Computed values

1. PbCaRu2O6 (space group I-42m): DFT-PBE energy of formation -1.4 eV/atom
2. Ni2GaAs (space group Pmn2_1): DFT-PBEsol energy of formation -0.4 eV/atom
3. BaSrZrTiO6 (space group Pmmm): DFT (LDA) energy of formation -3.6 eV/atom
4. Ga3AlInAsSb4 (space group Cm): DFT-PBE (remark: doubtful: it includes the strain energy of another functional's geometry) energy of formation -0.2 eV/atom